the (100) ordered Ga0.8Al0.2As surface in Imm2 (6.0 Å film) was studied in HSE06@PBE, where its electron affinity equals 4.7 eV.
the (010) In3AlGaN2As3 surface in Cm (5.8 Å film) was studied in PBE, where its electron affinity equals 4.4 eV.